DFT results

## the reaction CH3F* → CH3* + F* on Ru(0001)
r²SCAN+rVV10//rev-vdW-DF2 results
remark: the same calculation in rev-vdW-DF2 missed its lab check
transition-state energy relative to the adsorbed reactant: 1.38 eV
apparent activation energy relative to the gas-phase reactant: 0.96 eV

## amorphous In-Ga-Zn-O (In:Ga:Zn = 3:1:2), In atom (bonded to 6 O; 3.12 Å from the defect) at interstitial H (charge -1; as a hydroxyl; nearest metals Zn at 2.4 Å, Zn at 2.4 Å, In at 2.6 Å, In at 2.7 Å and In at 2.9 Å)
LAK on r²SCAN geometries results
remark: such values missed their lab check, which had only other elements; a learned potential made the glass; the structure isn't a minimum in HSE06; it may ionize in a larger cell; metals trap two of the electrons, and in HSE06 such forms are almost never as stable as charge +1; includes a lasting rearrangement of the glass
quadrupole coupling constant C_Q of ¹¹⁵In: 87 MHz

## clean Si(001)-2×1 with its top two layers of Ge, reaction Ge2H6(g) → GeH3* + GeH3* (dissociative adsorption; the two halves go to facing atoms of two dimer rows) at whichever two nearby dimer atoms give the lowest path (bare Ge and bare Ge), 2.36 nm² slab cell
transition-state theory on r²SCAN+rVV10 results
remark: this method missed its lab check on barriers
log10 of the surface reaction rate constant in s⁻¹, starting from the adsorbed state, at 800 °C: 9.1
log10 of the surface reaction rate constant in s⁻¹, starting from the adsorbed state, at 1000 °C: 9.6

## hydrogenated amorphous silicon carbide (SiC:H) with 42% H (modelled as Si40C44H60), one Kr atom, at one cell's bottleneck, in a ring of 9 Si and 9 C atoms, centred 1.42 Å from the nearest atom of the undisturbed glass, closest contact Kr to H 2.16 Å
r²SCAN+rVV10 results
remark: the glass is a bond-switching model
site-to-site jump distance across the barrier: 6.4 Å
maximum displacement of any glass atom between the initial and final states of the hop: 2.3 Å
hopping barrier for that one jump from its shallower minimum, using coarser settings: 1.81 eV
single-hop migration barrier from the deeper site (coarser settings): 3.15 eV

## octafluorocyclobutane adsorbed on Si(110), with one H on each top Si atom, associative (non-dissociative) adsorption at 0.80 nm⁻²
r²SCAN+rVV10 results
net charge of the adsorbed species by Bader partitioning: -0.04 e
adsorption-induced vacuum level shift: -0.03 eV

## a-SiO2, one HCl molecule, one amorphous cell, at its Si8O8 ring bottleneck, nearest atom 2.03 Å from the center in the gas-free matrix, minimum penetrant–matrix distance H–O 1.91 Å
transition-state theory on r²SCAN+rVV10 results
remark: not checked against measurements; a learned potential made the glass; uncertain by an order of magnitude or more; a real film may be far more permeable
common logarithm of that cell's permeation coefficient in mol/(m s Pa) for a dilute gas at 200 °C: -28.8
common logarithm of that cell's permeation coefficient in mol/(m s Pa) for a dilute gas at 400 °C: -24.8
common logarithm of that cell's permeation coefficient in mol/(m s Pa) for a dilute gas at 900 °C: -20.6

## formation of cyclo[CH(SiI2)CHCHCHCH]* and I* from cyclo[CH(SiI3)CHCHCHCH]* on the CoSi(100) facet with Co/Si termination
harmonic transition-state theory on r²SCAN+rVV10//rev-vdW-DF2 results
remark: the same calculation in rev-vdW-DF2 missed its lab check on barriers; the barrier may be too low, as DFT didn't follow the whole path; the slab's lower magnetic state isn't used
log10 of the forward rate coefficient in s⁻¹ at 200 °C: 9.1
log10 of the forward rate coefficient in s⁻¹ at 300 °C: 9.7
log10 of the forward rate coefficient in s⁻¹ at 400 °C: 10.2
log10 of the fraction of gas-phase collisions with the surface that lead to reaction at 300 °C: 0.0

## BHN(C(CH3)(NCH3))(CH3) on a (111)-oriented Ir surface
rev-vdW-DF2 results
remark: some starts fell apart, so it may be short-lived
longest N–C bond in the adsorbed species: 1.52 Å
d(C–C) in the adsorbate: 1.52 Å

## free-standing Al2O3(001) (θ parent phase, C2/m, thickness of 8 cation layers), clean slab, indexed to a 11.8 × 2.9 × 5.6 Å bulk cell
r²SCAN+rVV10 results
remark: this method missed its lab check
bulk-referenced out-of-plane strain between cation planes 1 and 2 (labeled from the surface, two-face average): 1.0 %
bulk-referenced out-of-plane strain between cation planes 2 and 3 (labeled from the surface, two-face average): 1.9 %
bulk-referenced out-of-plane strain between cation planes 3 and 4 (labeled from the surface, two-face average): -0.1 %
bulk-referenced out-of-plane strain between cation planes 4 and 5 (labeled from the surface, two-face average): 0.0 %

## amorphous In-Ga-Zn-O (In:Ga:Zn = 3:1:1), O atom (bonded to 3 In and 1 Zn; 3.45 Å from the defect) at an O vacancy holding two H (charge +2; as one H on metal and a hydroxyl; the missing O was bonded to 2 In and 2 Zn; nearest metals In at 2.0 Å, Zn at 2.2 Å, In at 2.4 Å, Zn at 2.7 Å and Zn at 3.1 Å)
LAK on r²SCAN geometries results
remark: such values missed their lab check; a learned potential made the glass
NQCC C_Q for ¹⁷O: 1.58 MHz

## BaTiO3 crystallized in a perovskite lattice, (110) film clamped to the lattice of SrRuO3, space group Amm2, pseudocubic axes a ≤ b
r²SCAN+rVV10 results
remark: not checked against measurements
a-axis lattice constant: 3.989 Å
unit cell parameter b: 3.989 Å
c-axis lattice constant: 3.910 Å
volume per formula unit: 62.16 Å³
average bond angle at the anions bridging octahedra: 173.2 °
largest absolute difference between a cell angle and 90°: 2.3 °

## gas-phase reaction Sc(Me-amd)Cp2 → Sc(Me-amd)Cp + Cp, Me-amd: N,N'-dimethylacetamidinate
rev-vdW-DF2//PBE0-D3(BJ) results
remark: not checked against measurements
298 K enthalpy of reaction: 390.5 kJ/mol